Calculated properties

With LAK on r2SCAN geometries, we obtain for hexagonal SiC (4H, P6₃mc) with 3.0×10²¹ Pb atoms/cm³ occupying 6.25% of the C positions (neutral dopants periodically arranged on hexagonal sites (4 Si neighbors, symmetry 3m), undoped lattice constants from r2SCAN, SOC omitted) (remark: not checked against measurements; the structure may be peculiar to so small a cell; another form is close in energy, and other methods may prefer it; the doped cell is a semimetal) a calculated mean energy of the third-lowest impurity band in the gap (above the valence band edge) of 2.25 eV, a calculated bottom of the third-lowest impurity band in the gap (above the valence band edge) of 1.68 eV, a calculated top of the third-lowest impurity band in the gap (above the valence band edge) of 3.25 eV, a filling of the third-lowest impurity band in the gap of 81 %, a share on Pb of the third-lowest impurity band in the gap of 32 % and a share on Pb's neighbors of the third-lowest impurity band in the gap of 25 %.